Formula, Space group, Method, Result
Sr2MnSbO6, "I4/mmm, #139", HSE06 hybrid DFT, calculated minimum direct band gap 1.99 eV
CuBe2AlSe4, "Pmn2_1, #31", HSE06 hybrid DFT, calculated minimum direct band gap 3.43 eV
KMgP, "P2_13, #198", HSEsol, calculated minimum direct band gap 2.06 eV; D_calc 1.93 g/cm^3; E_compound − E_competing phases 177 meV per atom
Rb2SeCl2F4, "I4/mmm, #139", HSE06 hybrid DFT, calculated minimum direct band gap 3.80 eV
RbMnFeF6, "P4/nmm, #129", r2SCAN+U, calculated minimum direct band gap 2.39 eV
KFe3TiO7, "P312, #149", r2SCAN+U, calculated minimum direct band gap 2.97 eV
CsLiHg2Br6, "P3_2, #145", r2SCAN+rVV10, calculated minimum direct band gap 2.43 eV
SrLu2Al2O7, "I4/mmm, #139", PBE0, calculated minimum direct band gap 7.04 eV; D_calc 7.71 g/cm^3
MgBe2H6, "C2, #5", HSE06 hybrid DFT, calculated minimum direct band gap 6.68 eV; D_calc 0.95 g/cm^3; E_compound − E_competing phases 20 meV per atom
TlAgS, "P4/nmm, #129", HSE06 hybrid DFT, calculated minimum direct band gap 1.43 eV
Rb2KYBr6, "P4_2/m, #84", HSE06 hybrid DFT, calculated minimum direct band gap 5.45 eV
YAcS3, "Cmcm, #63", HSE06 hybrid DFT, calculated minimum direct band gap 2.30 eV
RbNaCdTe2, P3m1, HSEsol, calculated minimum direct band gap 1.36 eV; D_calc 4.51 g/cm^3; E_compound − E_competing phases 27 meV per atom
KCrVO6, "P-1, #2", HSE06 hybrid DFT, calculated minimum direct band gap 3.32 eV
Cs2SnSe3, "C2/m, #12", DFT (PBE), calculated minimum direct band gap 1.72 eV
La3LuO4Cl4, "P4mm, #99", HSE06 hybrid DFT, calculated minimum direct band gap 5.87 eV; D_calc 5.86 g/cm^3; E_compound − E_competing phases 34 meV per atom
RbMnCrF6, F-43m, DFT (PBE), calculated minimum direct band gap 1.79 eV
Ra2BiNbO6, "Cm, #8", HSE06 hybrid DFT, calculated minimum direct band gap 3.24 eV; D_calc 8.45 g/cm^3; E_compound − E_competing phases 39 meV per atom
FeTiO4, "Cmmm, #65", r2SCAN+rVV10, calculated minimum direct band gap 0.68 eV
Lu2ZnHfO6, "P2_1, #4", r2SCANh, calculated minimum direct band gap 5.03 eV; calculated E_g^SOC 5.00 eV; D_calc 9.33 g/cm^3; E_compound − E_competing phases 42 meV per atom
Co2F3, "C2/c, #15", r2SCAN+U, calculated minimum direct band gap 0.45 eV
RbAlH2, Cmcm, HSE06 hybrid DFT, calculated minimum direct band gap 1.65 eV; D_calc 2.21 g/cm^3; E_compound − E_competing phases -8 meV per atom
YSc2Te2Br5, "P-1, #2", HSE06 hybrid DFT, calculated minimum direct band gap 1.40 eV
Cs2AgYCl6, Fm-3m, r2SCAN+rVV10, calculated minimum direct band gap 4.58 eV